Calculated properties

compound, space group, system, functional, specific surface energy [J m⁻²]
SnZrScC, P63mc, "(11-20) face, 5.0 Å thick film", DFT (r2SCAN), 1.86